formula & space group & system & theory & remark & result \\
\hline
monoclinic HfO2 & P21/c & Ca on Hf's site next to interstitial H, net spin 0 μB at charge +1 and 1 μB at charge 0, in a metastable form at charge 0 & DD-r2SCAN & one charge is never the lowest (negative U); one vibration describes it poorly; from an extrapolated curve; such values missed their lab check & S (q = +1, from the q = 0 geometry) 41 \\
reaction AlI* → Al* + I* on Al-terminated Al3Ta(110) precovered with 17.2 Al per nm² & - & 1.4 nm² cell & optB88-vdW//rev-vdW-DF2 & this method puts whole depositions too far uphill & ΔE$_{rxn}$ (species adsorbed separately) 0.09 eV \\
non-crystalline SiC hydrogenated to 42 at.% H (cell formula Si$_{40}$C$_{44}$H$_{60}$) & - & reaction Si-C + CH3OH → Si-OCH3 + H-C of one molecule with one Si-C bond, at one 1.89 Å bond picked for a low product, with the attacked Si bonded to 4 C, and the leaving C to 1 H and 3 Si at angles of 84°, 113° and 116° to the bond & r2SCAN+rVV10 & the glass is a bond-switching model & zero-point vibrational energy correction for the pre-reactive complex with respect to the separated molecule and glass 0.08 eV; ZPE correction to the TS energy (relative to the gas-phase molecule and the empty glass) 0.04 eV; ZPE correction to the reaction energy (from the gas-phase molecule and pristine glass) 0.09 eV \\
added Ca atom in a-SiCN:H (H content 21 at.%) & - & charge 0, mean over cells' lowest sites & r²SCAN & this method missed its lab check; the glass is a bond-switching model; the guest binds to a flaw of the glass in some cells & first-neighbour distance of the Ca atom 2.32 Å \\
β-Si3N4 & P63/m & Mg on Si's site next to P on Si's site, charge 0, spin 1/2, about C1 symmetry, nucleus: Si with 4 N at 1.72 to 1.74 Å, 1.74 Å from the atom with the most spin, mean of 2 alike & HSE & - & Voronoi spin population of the atom 0.004 electrons; spin-up minus spin-down s occupation in the atom's PAW sphere -0.003 electrons; p-projected spin magnetization within the atom's PAW sphere -0.007 electrons; d contribution to the site's PAW-sphere spin magnetisation 0.007 electrons \\
the product complex of the gas-phase ligand exchange ReF6 + AlCl3 → ReClF5 + AlCl2F & - & doublet & PBE0-D3(BJ)//ωB97X-D3(BJ) & not checked against measurements; strong spin-orbit coupling is left out & enthalpy at 298 K with respect to the infinitely separated reactants -72.4 kJ/mol \\
diamond cubic Si & - & As on a lattice site paired with Se on a lattice site, charge 0, spin 1/2, about C3v symmetry, nucleus: Si with 4 Si at 2.35 to 2.36 Å, 3.86 Å from the atom with the most spin, mean of 3 alike & HSE & probably depends on the cell's size; the isotropic part lacks core polarization & smallest-magnitude principal value of the ²⁹Si hyperfine tensor -15.4 MHz; intermediate-magnitude principal value of the ²⁹Si hyperfine tensor -15.6 MHz; largest-magnitude principal component of A(²⁹Si) -17.8 MHz \\
thermal ALD of Rh on Rh(100) from Rh(C2H4)2(acac), then H2O & - & doses: 10 Pa for 2 s then 100 Pa for 10 s, with 5 s purges, acac: acetylacetonate & a mean-field microkinetic model on optB88-vdW//rev-vdW-DF2 (worse than guessing on published processes) & this model missed its lab check; the model has no sink for the precursor's carbon, so any that stays limits growth; saturation is unsure, as dense layers rebuild the surface; no growth of Rh, with solid C favoured; that may be false, as this functional puts deposition too far uphill & net Rh deposition per ALD cycle at 100 °C 0.00 atoms/nm² \\
perovskite BaTiO$_{3}$:Mg,W (1 Mg_Ti + 1 W_Ti per 8 f.u.) & - & lowest arrangement found, stress-free, space group Cm, pseudocubic axes a ≤ b ≤ c & r2SCAN+rVV10 & not checked against measurements & cell parameter a 4.008 Å; unit-cell edge length b 4.008 Å; unit-cell edge length c 4.039 Å; V/Z 64.88 Å^3; mean bridging-anion bond angle between neighbouring octahedra 174.2 deg; largest deviation of α, β or γ from 90° 0.1 deg \\
a shorted capacitor of wurtzite Al0.67Sc0.33N (0001) between Pt(111) electrodes & - & 8 cation planes thick, ordered alloy with zigzag chains of the rarer cation, fcc Pt strained to fit the film, abrupt single-domain model, with Al in place of the metal of the electrode's first plane at its top interface, polarized away from the top interface, at the interface that the polarization points toward & r2SCAN+rVV10 & not checked against measurements; an electrode reconstructed & number of contacts from film Al to electrode Pt, normalized by interface area 10.9 per nm²; shortest contact distance between film Al and electrode Pt atoms 2.53 Å; mean separation of film Al and electrode Pt atoms in contact across the interface 2.71 Å; number of contacts from film Sc to electrode Pt, normalized by interface area 14.5 per nm²; shortest contact distance between film Sc and electrode Pt atoms 2.67 Å; mean separation of film Sc and electrode Pt atoms in contact across the interface 3.13 Å \\
clean (100) surface of TiN & - & B atom (in BH2; bonded to 2 H, and to N and Ti of the surface) of the adsorbed product of the step BH3 → BH2* + H*, coverage 0.86 per nm² & r2SCAN ΔSCF on r2SCAN+rVV10 geometries & not checked against measurements; the product may have lower forms & work-function-corrected B 1s binding energy shift vs. B with 3 bonded H neighbours in BH$_{3}$ vapour (Φ of the adsorbate-free surface added) -6.23 eV; initial-state B 1s binding energy shift (vs. B bound to 3 H in gaseous BH$_{3}$, work function of the adsorbate-free surface added) -0.96 eV; final-state (FS) term of the B 1s CLS (ref. B bound to 3 H in BH$_{3}$ gas, adsorbate-free surface WF added) -5.27 eV \\
amorphous SiO$_{2}$ surface with 4.1 OH groups per nm² & - & band of the bend of OH bonded to Si (the 2nd highest in wavenumber of 3 such; one mode per cell) at the reacting site before the step O-H* + SiMe3(OMe) → O-SiMe2(OMe)* + CH4, 1.5 nm² cell & GGA-PBEsol & not checked against measurements; one small patch, and a learned potential made the glass & IR intensity per cell from the dynamic dipole normal to the surface 2.8 km/mol \\
single Sb adatom on θ-TaN(0001) where NH fills every position of the next N & - & unreacted with the surface & GGA-PBEsol & the same calculation in r2SCAN+rVV10 missed its lab check; an idealized termination & binding energy relative to the free atom (positive = bound) 0.92 eV \\
amorphous 4:1:1 indium-gallium-zinc oxide & - & In atom (with a share of the trapped electrons; neighbours O at 2.14, 2.18, 2.19, 2.19 and 2.38 Å; nearest metal In at 2.79 Å; 2.05 Å from the defect) at an O vacancy (charge 0; the missing O was bonded to 4 In; nearest metals In at 2.0 Å, In at 2.1 Å, In at 2.5 Å, In at 2.7 Å and Ga at 3.4 Å) & LAK on r2SCAN geometries & such values missed their lab check, which had only other elements; a learned potential made the glass & ¹¹⁵In NQCC (C_Q) -90 MHz; EFG asymmetry parameter η 0.55 \\
ordered Ga$_{0.75}$Al$_{0.25}$P & P$\bar{4}$3m & substitutional Nb impurity at the Al site, an ordered alloy & G0W0 from r2SCAN + r2SCAN relaxation energies & less sure for a partly filled d or f shell; a charge may not be stable; not converged with the cell's size; not checked against measurements & transition level ε(2+/1+) measured from the VBM 0.41 eV \\
an N dangling bond (backed by two Ga and one Al) with added F near the interface of Si3N4 on the polar faces of Al0.25Ga0.75N & - & 1.1 Å into the Al0.25Ga0.75N from interface 2, the N face, (000-1), of Al0.25Ga0.75N against Si3N4 & HSE & one site in one model; a lower structure may be missing; the passivant doesn't stay bonded at the defect; the defect moves or rebonds away from this site; this method missed its lab check & thermodynamic charge-state transition energy (0/-1) from the valence band top of Al$_{0.25}$Ga$_{0.75}$N 1.90 eV; thermodynamic charge-state transition energy (-1/-2) from the valence band top of Al$_{0.25}$Ga$_{0.75}$N 1.99 eV \\
SiH$_{2}$CH$_{3}$(ads) on (Ni,Si)-terminated NiSi(111) with Cl preadsorbed at 6.9 nm⁻² & - & 1.16 nm² cell & optB88-vdW//rev-vdW-DF2 & the same calculation in rev-vdW-DF2 missed its lab check on clean surfaces & formation energy relative to CH$_{4}$(g), SiH$_{4}$(g) and H$_{2}$(g) -0.34 eV; weakening of adsorption relative to the clean surface (positive if weaker) 0.41 eV \\
O interstitial at the SiO$_{2}$/Si$_{0.75}$Ge$_{0.25}$(001) interface (Si$_{0.75}$Ge$_{0.25}$ strained to Si) & - & 0.8 Å into the Si0.75Ge0.25 from interface 2, bonded to 2 Si at charge 0, bonded to 2 Si at charge -2, Fermi level at the VBM of Si0.75Ge0.25, against O2 molecules & HSE & one site in one model; its rebonding leaves an atom further out short of a bond; not checked against measurements & formation energy of the -1 charge state 0.29 eV; formation energy of the -2 charge state 0.71 eV \\
InP & F-43m & ordered alloy with Sn on 1 of 8 In sites, neutral In7SnP8 cell of symmetry F-43m, in shear on (111) along [11-2], other stresses relaxed & r²SCAN & - & true shear stress τ at γ = 1.4% 0.26 GPa; true shear stress τ at γ = 3.5% 0.59 GPa; true shear stress τ at γ = 7% 1.01 GPa; true shear stress τ at γ = 10.5% 1.38 GPa; true shear stress τ at γ = 14% 1.76 GPa; true shear stress τ at γ = 17.5% 2.14 GPa \\
zinc-blende GaP & F$\bar{4}$3m & antisite Ga on the P sublattice, net spin 1 μB at charge -1 and 0 μB at charge -2 & r²SCAN & such values missed their lab check & luminescence band width at 0 K for capture of an electron by the defect with charge -1 0.18 eV; PL FWHM (0 K, hole capture, initial charge -2) 0.15 eV \\
LaAlO$_{3}$ glass & - & reaction Al-O + NH3 → Al-NH2 + H-O of one molecule with one Al-O bond, at one 1.79 Å bond picked as typical, with the attacked Al bonded to 4 O, and the leaving O to 2 Al and 1 La at angles of 93° and 126° to the bond & r2SCAN on r2SCAN+rVV10 geometries & not checked against measurements; a learned potential made the glass; other bonds change too; the search is unsure in glasses with a metal; includes a lasting rearrangement of the glass & energy of the unreacted molecule adjacent to the bond vs. the isolated molecule and guest-free glass 1.32 eV \\
single Pd adatom at a close-packed step of fcc Co(100) & - & - & r2SCAN+rVV10 & this method missed its lab check on barriers & terrace migration energy for hopping, upper terrace 0.611 eV; activation energy for adatom hopping along the foot of the step 0.272 eV; interlayer hopping barrier E$_{a}$, upper step edge → lower terrace 0.858 eV; ES barrier for descent by hopping, E$_{saddle}$(step) − E$_{saddle}$(terrace) 0.229 eV; interlayer diffusion barrier by the exchange (push-out) mechanism, from the upper step edge 0.774 eV; excess energy of the exchange-descent transition state over the terrace-diffusion transition state 0.145 eV \\
4H-SiC & P63mc & S on C's site next to a vacancy of Si, on the hexagonal site of C and the quasi-cubic site of Si, net spin 2 μB at charge 0 and 1 μB at charge -1 & DD-r2SCAN & the spin is unsure; such values missed their lab check & vertical luminescence energy for conduction-band electron capture, initial defect charge 0 1.10 eV; vertical electron photoionization energy of the defect in charge state -1 1.86 eV; vertical emission energy for recombination of a valence band hole with the defect in charge state -1 1.64 eV; vertical optical ionization energy, hole to the valence band, initial charge state 0 2.40 eV \\
BN & F-43m & Si on B's site at the perfect screw dislocation, Burgers vector 1/2⟨110⟩, line along ⟨110⟩, lowest core structure found, one defect per 10.2 Å of line & dielectric-dependent r2SCAN hybrid on r2SCAN geometries & the same calculation in r2SCAN missed its lab check in Si & E$_{b}$ to the dislocation (q = +1, E$_{b}$ > 0 attractive) 1.02 eV \\